Crystal, Symmetry, System, Method, Remark, Result
TeI, -, sheet, PBE+D3, -, hole effective mass (harmonic mean over directions) 1.116 m₀
In2AlN3 (indium aluminum nitride), P-3m1, -2.4% uniaxial strain along [11-20], DFT-PBE, -, average electron effective mass 0.14 m₀
InGa2Al3As6, P31m, -, DFT-r2SCAN, -, Debye temperature from elastic constants 347.2 K
Hf2ZrO6, Immm, -, DFT-r2SCAN, -, unit-cell parameter a 3.573 Å; b-axis length 5.053 Å; unit-cell edge length c 10.72 Å; calculated density 9.339 g/cm³; average nearest-neighbour interatomic distance 2.181 Å
Bi3SbSe6, -, sheet, DFT-HSE06, doubtful, E_vac − E_CBM 4.88 eV
Ga2PSb, P3m1, -, DFT-r2SCAN, -, DOS within ~0.2 eV of E_F 0.025 states/eV per atom
intermetallic NaGa3Al, P6/mmm, -, DFT-r2SCAN, -, formation enthalpy -0.03 eV/atom
intermetallic TiCu, P-6m2, -, DFT-PBE, -, DOS within ~0.2 eV of E_F 1.175 states/eV per atom; average band velocity magnitude at E_F 2.731 10⁵ m/s